Computed values

At the N12 level, Ga5AlN3As3 (No. 157) shows a density of states within about 0.4 eV of the Fermi energy of 0.122 states/eV per atom.

According to HSE06, Mn5PtC2 (No. 71) has a density of states within about 0.4 eV of the Fermi energy of 0.280 states/eV per atom, a DOS spin polarization near EF of 23.94 % and a highest spin moment of any atom of 3.829 Bohr magnetons.

At the r2SCAN+D3(BJ) level, Sb_Sn (site 4 of 4) in ordered SnS1.5Se0.25Te0.25 (No. 156) (1 in 16) shows a density of states within about 0.4 eV of the Fermi energy of 0.143 states/eV per atom.

According to r²SCAN, Hf_Zr (next to 2 N and 2 O) in Zr8N3O2 (No. 12) (1 in 16) has a density of states within about 0.4 eV of the Fermi energy of 0.475 states/eV per atom.

At the HSE06 level, neutral V_O (next to 1 Ru) in LiBa3Ru2O9 (No. 164) (30-atom cell) (remark: doubtful: the cells may be in different spin or electronic states, so their differences needn't come from the stated change) shows a density of states within about 0.4 eV of the Fermi energy of 0.316 states/eV per atom.

According to r2SCAN+SOC, K_Sr in SrRuRhP2 (No. 119) (1 in 5) has a density of states within about 0.4 eV of the Fermi energy of 0.271 states/eV per atom.

At the HSE06 level, Li substituting for Ni in Pt3NiCuAl3 (R3) (1 in 4) shows a density of states within about 0.4 eV of the Fermi energy of 0.333 states/eV per atom.

At the LDA level, Hf2Ni3Cu4 (C2/m) shows a density of states within about 0.4 eV of the Fermi energy of 0.532 states/eV per atom.

At the r2SCAN+rVV10 level, neutral V_Cu (8-fold site) in Zr2PdNiCu2Ga2 (No. 115) (32-atom cell) shows a density of states within about 0.4 eV of the Fermi energy of 0.430 states/eV per atom.

At the optB88-vdW level, zeta′-Au5Sn shows a density of states within about 0.4 eV of the Fermi energy of 0.268 states/eV per atom.

According to r2SCAN+D3(BJ)+SOC, Te_S in Cu3AlS4 (No. 121) (1 in 16) has a density of states within about 0.4 eV of the Fermi energy of 0.604 states/eV per atom.

According to r²SCAN, neutral V_Sc (11-fold site) in Sc4RhNi2 (No. 166) (28-atom cell) has a density of states within about 0.4 eV of the Fermi energy of 0.619 states/eV per atom.